Sb(CH3)(N3)2 in P-1 / r2SCAN+rVV10 / mean Sb Bader volume 22.8 Å^3 / mean C Bader volume 12.5 Å^3 / mean N Bader volume 13.7 Å^3 / mean H Bader volume 6.3 Å^3
Mg$_{2}$NaRbBr$_{6}$ in C2/c, No. 15 / r2SCAN+rVV10 / mean Rb Bader volume 28.6 Å^3 / mean Na Bader volume 10.2 Å^3 / mean Mg Bader volume 6.6 Å^3 / mean Br Bader volume 47.0 Å^3
Sn$_{2}$In$_{12}$Mg$_{5}$ in C2/m, No. 12 / r²SCAN / mean Mg Bader volume 9.1 Å^3 / mean In Bader volume 30.8 Å^3 / mean Sn Bader volume 31.9 Å^3
ZnNi$_{15}$Co$_{4}$ in P4/mmm, No. 123 / r²SCAN / mean Co Bader volume 10.3 Å^3 / mean Ni Bader volume 10.8 Å^3 / mean Zn Bader volume 10.4 Å^3
Ga$_{5}$AuTi$_{6}$ in Immm, No. 71 / r²SCAN / mean Ti Bader volume 11.8 Å^3 / mean Au Bader volume 23.9 Å^3 / mean Ga Bader volume 18.8 Å^3
Sn$_{3}$AgPt$_{4}$La$_{2}$ in P$\bar{4}$m2, No. 115 / r²SCAN / mean La Bader volume 22.7 Å^3 / mean Pt Bader volume 25.2 Å^3 / mean Ag Bader volume 18.8 Å^3 / mean Sn Bader volume 19.6 Å^3
ZrTl$_{2}$I$_{4}$Cl$_{2}$ in C2/m, No. 12 / r2SCAN+rVV10 / mean Tl Bader volume 33.0 Å^3 / mean Zr Bader volume 13.1 Å^3 / mean I Bader volume 43.7 Å^3 / mean Cl Bader volume 30.0 Å^3
AlY$_{3}$ in Pmmn, No. 59 / r²SCAN / mean Y Bader volume 23.6 Å^3 / mean Al Bader volume 39.4 Å^3